Computed values

Dicarbonyl(cyclopentadienyl)(ethyl)ruthenium adsorbed on amorphous HfO2 surface with an OH density of 6.7 nm⁻² (1.19 nm² periodic slab model) was studied in HSE06-D3(BJ)//r2SCAN+rVV10 (remark: not checked against measurements; one patch of a glass that a learned potential made), where its E_ads of the molecule (negative = bound) equals -1.26 eV.